We ran HSE06 on Cl substituting for Se in a sheet of PtTa2S4Se2 (1 in 10) (remark: doubtful) and found that its workfunction is 5.25 eV.